[r2SCAN with a full core hole] amorphous phase of InGaZnO4 (270 K/ps quench), O atom (neighbours Ga at 1.91 Å (which has 4 O), Zn at 1.94 Å (3 O), Zn at 2.02 Å (3 O), Zn at 2.21 Å (6 O); 3.03 Å from the defect) at an O vacancy (charge 0; the missing O was bonded to 1 In, 1 Ga and 2 Zn; nearest metals Ga at 1.5 Å, In at 1.9 Å, Zn at 2.2 Å, Zn at 2.5 Å and In at 3.5 Å), 1 eV broadening, energy scale calibrated to ZnO's measured peak (remark: such values missed their lab check; a learned potential made the glass): E_onset (O K-edge, σ = 0.25 Mb) = 532.23 eV, center of mass of the O K-edge XAS spectrum between 528 and 548 eV = 538.45 eV, O K-edge XAS peak position (1st of 3 peaks) = 533.5 eV, energy of the 2nd of 3 maxima in the oxygen K-edge X-ray absorption spectrum = 535.8 eV, oxygen K-edge NEXAFS peak position (3rd peak out of 3) = 537.6 eV